{"compound": "amorphous form of InGaZnO4", "system": "nearest metal to an H on metal at an O vacancy holding two H (charge 0)", "method": "r²SCAN", "remark": "such values missed their lab check, which had only other elements; a learned potential made the glass; some sites include a lasting rearrangement of the glass", "size of the quadrupole coupling C_Q of ¹¹⁵In (mean over 8 sites where that is In) [MHz]": 343, "size of the quadrupole coupling C_Q of ¹¹⁵In (lowest of 8 sites where that is In) [MHz]": 154, "size of the quadrupole coupling C_Q of ¹¹⁵In (highest of 8 sites where that is In) [MHz]": 570, "scatter (1σ) of the size of the quadrupole coupling C_Q of ¹¹⁵In (over 8 sites where that is In) [MHz]": 134}
{"compound": "amorphous indium-zinc oxide (1:1 In:Zn)", "system": "metal with a share of the trapped electrons at an O vacancy holding one H (charge -1; with two electrons trapped on metals)", "method": "HSE06 on r2SCAN geometries", "remark": "such values missed their lab check, which had only other elements; a learned potential made the glass; most sites may ionize in a larger cell; some sites aren't minima in HSE06; most sites are probably less stable than at charge +1", "size of the quadrupole coupling C_Q of ¹¹⁵In (mean over 8 sites where that is In) [MHz]": 280, "size of the quadrupole coupling C_Q of ¹¹⁵In (lowest of 8 sites where that is In) [MHz]": 63, "size of the quadrupole coupling C_Q of ¹¹⁵In (highest of 8 sites where that is In) [MHz]": 552, "scatter (1σ) of the size of the quadrupole coupling C_Q of ¹¹⁵In (over 8 sites where that is In) [MHz]": 150}
{"compound": "amorphous In-Ga oxide (In:Ga = 1:2)", "system": "nearest metal to an H on metal at interstitial H (charge -1)", "method": "HSE06 on r2SCAN geometries", "remark": "such values missed their lab check, which had only other elements; a learned potential made the glass; some sites include a lasting rearrangement of the glass; most sites probably have a lower form", "size of the quadrupole coupling C_Q of ¹¹⁵In (mean over 4 sites where that is In) [MHz]": 271, "size of the quadrupole coupling C_Q of ¹¹⁵In (lowest of 4 sites where that is In) [MHz]": 213, "size of the quadrupole coupling C_Q of ¹¹⁵In (highest of 4 sites where that is In) [MHz]": 384, "scatter (1σ) of the size of the quadrupole coupling C_Q of ¹¹⁵In (over 4 sites where that is In) [MHz]": 79}
{"compound": "amorphous indium gallium zinc oxide with an atomic ratio of In:Ga:Zn = 5:1:3", "system": "metal with a share of the trapped electrons at an O vacancy holding one H (charge -1; with two electrons trapped on metals)", "method": "LAK on r2SCAN geometries", "remark": "such values missed their lab check, which had only other elements; a learned potential made the glass; most sites may ionize in a larger cell; most sites are probably less stable than at charge +1", "size of the quadrupole coupling C_Q of ¹¹⁵In (mean over 10 sites where that is In) [MHz]": 267, "size of the quadrupole coupling C_Q of ¹¹⁵In (lowest of 10 sites where that is In) [MHz]": 82, "size of the quadrupole coupling C_Q of ¹¹⁵In (highest of 10 sites where that is In) [MHz]": 431, "scatter (1σ) of the size of the quadrupole coupling C_Q of ¹¹⁵In (over 10 sites where that is In) [MHz]": 112, "size of the quadrupole coupling C_Q of ¹¹⁵In (mean over the 3 sites where it's bonded to 4 O) [MHz]": 230, "size of the quadrupole coupling C_Q of ¹¹⁵In (mean over the 4 sites where it's bonded to 5 O) [MHz]": 189}